First-principles data

[DD-RSH-CAM] monoclinic As2Se3 (P21/c), interstitial Ar: closest argon–selenium distance, charge state 0 = 3.01 Å, closest argon–arsenic distance, charge state -2 = 2.91 Å